trigonal W₃NbS₆Se₂ (space group P3m1), v_Nb⁰, 48 atoms per supercell
functional: r2SCAN
DOS within ~0.4 eV of E_F: 0.145 states/eV per atom

Ni6V6O19Cl2 (space group P1), middle pair
functional: r2SCAN
remark: doubtful
d_min(Cl–Cl): 3.519 angstrom

monoclinic Hf₂Se₃ (space group P2₁/m), v_Se⁰ (5-fold site), Se-rich limit, 30-atom supercell
functional: HSE06
remark: doubtful: it includes the strain energy of another functional's geometry
defect formation energy: 4.43 eV

tetragonal GaAu₂Y₃ (space group P4/mmm), Yᵢ⁰, 24 atoms per supercell
functional: r2SCAN
largest displacement magnitude among host-lattice atoms: 1.406 angstrom